Simulation summary

Ru2ZrN (space group Cmmm) was studied in HSE06, where its bulk modulus equals 244 GPa.

Within PET-OMAD-S+D3(BJ) (machine-learned potential), half-Heusler TiIrSb is found to have a bulk modulus of 144 GPa.

Cu2PS4 (space group I-42m) was studied in SevenNet-l3i5 (machine-learned potential), where its bulk modulus equals 41 GPa.

ZrTaRu2 (space group Fm-3m) was studied in HISS, where its bulk modulus equals 250 GPa.

Within rVV10, LuFClI (space group R3m) is found to have a bulk modulus of 35 GPa.

Within PET-MAD-S 1.6 (machine-learned potential), ordered Mg0.2Hg0.8Se0.4Te0.6 (space group I-4m2) is found to have a bulk modulus of 41 GPa.

AgMn2GaSe4 (space group I-42m) was studied in PBEsol (remark: not the ground state), where its bulk modulus equals 59 GPa.

ordered Zn0.5Cd0.5SnPAs (space group C2) was studied in PET-MAD-S 1.6+D3(BJ) (machine-learned potential), where its bulk modulus equals 62 GPa.

Within PBEsol, Ta5Zr (space group Cmmm) is found to have a bulk modulus of 178 GPa.

Within PBEsol, CaZnC2N4 (space group R-3m) ((1,1) superlattice) is found to have a bulk modulus of 94 GPa.

SrCdZn (space group P4/nmm) was studied in HSE06, where its bulk modulus equals 31 GPa.

Within r2SCAN, In4N3P (space group Cm) is found to have a bulk modulus of 109 GPa.